We ran hybrid DFT (HSE06) on Sr3InAs3 (Pnma) and found that its theoretical band-gap energy is 1.1 eV. When CoPSe (Pca21) is calculated with DFT (r2SCAN), the theoretical band-gap energy is 1.1 eV.